## surface reaction RuOF_ads → RuO_ads + F_ads on Ru(0001) with 5.9 × 10¹⁴ cm⁻² of preadsorbed I, 1.02 nm² cell
harmonic transition-state theory on rev-vdW-DF2 results
remark: this method missed its lab check on clean surfaces' barriers; the barrier may be too low, as DFT didn't follow the whole path
log10 of the forward rate constant in s⁻¹ at 200 °C: 3.6
log10 of the forward rate constant in s⁻¹ at 300 °C: 5.0
log10 of the forward rate constant in s⁻¹ at 400 °C: 6.0
log10 of the site-normalized backward rate constant in s⁻¹ at unit coverages, 300 °C: 2.2